With r²SCAN+rVV10, we obtain for Ba2IrPdN (space group P4/mmm) a shear modulus of 32.6 GPa, an E-modulus of 85.1 GPa, a Poisson coefficient of 0.31, a D_calc of 8.00 g/cm3, a bulk modulus of 65.2 GPa and a universal anisotropy index (5G_V/GR + KV/KR − 6) of 4.5.